Computed values

Compound & Symmetry & Method & Heat of formation [eV atom⁻¹] \\
\hline
Sr$_{10}$Al$_{4}$Si$_{6}$O & Immm & DFT-r2SCAN & -0.72 \\